Calculated properties

- SrAl4 (space group I4/mmm), +3% uniaxial strain along [001]: PET-MAD-S 1.6 (machine-learned potential) (remark: without LO-TO splitting) highest optical phonon frequency at Γ 333 cm⁻¹